Simulation summary

At the r2SCAN level, ZnCa2Si (Fm-3m, no. 225) shows a D(E) averaged from about 0.4 eV below to about 0.4 eV above E_F of 0.274 states/eV per atom.
According to PBE0, ordered Ca3Sn0.75Si0.25O (Im-3m, no. 229) has a computed electronic band gap of 1.0 eV.
According to PBEsol, the (1 1 0) face of In6PSb5 (C2/m, no. 12) (film thickness 7.9 Å) has a computed electronic band gap of 0.3 eV.
According to PBEsol, P incorporated on the B sublattice (P_{B}) (site 1 of 3) in YB4 (P4/mbm, no. 127) (substitution level 1/32) has an energy of substitution of 3.4 eV.
At the HSE06 level, the (11-20) face of MgBaAsH (P3m1, no. 156) (film thickness 9.0 Å) shows an electron affinity χ of 2.1 eV.
At the r2SCAN level, Mg incorporated on the Zn sublattice (Mg_{Zn}) (site 3 of 3) in modified spinel Zn2SiO4 (substitution level 1/8) shows an energy of substitution of -3.0 eV.
At the r2SCAN level, the (1 1 0) face of ordered LaIn0.5Ga0.5 (P4/mmm, no. 123) (film thickness 5.4 Å) shows a surface formation energy of 0.8 J m-2.
At the r2SCAN+SOC level, the (1 1 0) face of La2MgCa (P4mm, no. 99) (film thickness 13.0 Å) shows a vacuum work function of 2.9 eV.
According to PET-OMAD-S+D3(BJ) (machine-learned potential), a neutral vacancy on the S sublattice (V_{S}) (site 2 of 3) in ordered SnS1.2Se0.8 (P-3m1, no. 164) (45-atom cell, μ_i = μ_i(pure element)) has a formation enthalpy of 1.9 eV.
According to vdW-DF2, ordered Hf0.2Zr0.8C (C2/m, no. 12) has a D(E) averaged from about 0.4 eV below to about 0.4 eV above E_F of 0.154 states/eV per atom.
According to r2SCAN, PtSr3 (R-3c, no. 167) has a computed electronic band gap of 0.0 eV.
According to r2SCAN, BiSn2Cd2Sb3 (C2, no. 5) has a mean Bi–neighbor distance (4 nearest neighbors) of 2.916 Å and a mean Sb–neighbor distance (4 nearest neighbors) of 2.834 Å.
At the r2SCAN level, Cd substituting for Al (site 3 of 4) in Ti2TaAl9 (P-1) (1 in 18) shows a cell length a of 5.089 Å, a lattice parameter b of 5.456 Å, a unit-cell edge length c of 7.444 Å, a mean dopant-site bond length (CN = 12) of 2.867 Å and a change in cell volume per atom of 1.871 %.
According to SOGGA11-X, neutral Li in an interstitial position (Li_{i}) in ZnMnCr2F8 (C2/m, no. 12) (supercell of 24 atoms) (remark: not the ground state) has a computed width of the largest electronic gap close to E_F of 4.930 eV, a computed E_LUMO − E_HOMO of 4.930 eV, a total magnetization of the cell of 25 μ_B and a largest local magnetic moment (spin contribution) of 4.660 μ_B.
At the EV93 level, the (11-20) face of GaIrSrO6 (P312, no. 149) (film thickness 10.3 Å) shows an ionization energy of 5.4 eV.
At the MACE-MPA-0 (machine-learned potential) level, Cd substituting for Al in AuAl (P-31m) (1 in 18) shows an energy of substitution of 0.5 eV.
At the HSE06 level, Be incorporated on the Mg sublattice (Be_{Mg}) in ordered Mg0.25Cd0.25Zn0.5Se (Pmm2, no. 25) (substitution level 1/4) shows a computed width of the largest electronic gap close to E_F of 2.284 eV and a computed E_LUMO − E_HOMO of 2.284 eV.
According to SOGGA, a neutral Al-on-Ni antisite (site 1 of 2) in Ni2AgCuAl6 (P3m1) (40-atom cell, from the pure elements) (remark: doubtful) has a formation enthalpy of 2.6 eV.
According to r2SCAN+SOC, the (10-10) surface of Ti2NbRu6Al3 (P-3m1) (7.4 Å film) has a vacuum work function of 4.1 eV.
At the HLE17 level, the (1 0 0) face of TlNa2PO4 (I-42m, no. 121) (film thickness 14.1 Å) shows a computed E_g (direct) of 3.409 eV.
According to r2SCAN+SOC, a neutral Sc-on-Mo antisite defect (Sc_{Mo}) (next to 6 Mo and 2 Sc) in Mo5Sc (Cmmm, no. 65) (in the scandium-rich limit, using a cell of 36 atoms) has a formation enthalpy of 0.8 eV.
According to TASK, the (110) surface of LiMgN (F-43m) (3.5 Å film) has an ionization energy of 3.0 eV.
At the rMGGAC level, a neutral vacancy on the W sublattice (V_{W}) in WTa4C2N3 (P3m1, no. 156) (supercell of 40 atoms) shows a D(E) averaged from about 0.4 eV below to about 0.4 eV above E_F of 0.374 states/eV per atom.
According to HSE06, Al6Cu2Ru (P-3m1, no. 164) (remark: doubtful: it includes the strain energy of another functional's geometry) has a heat of formation of -0.3 eV/atom.